DFT (PBEsol) predicts that a neutral Ge vacancy in ZnGeN2 in R-3m (28-atom cell, from the pure elements) (remark: doubtful) has a formation enthalpy of 4.85 eV.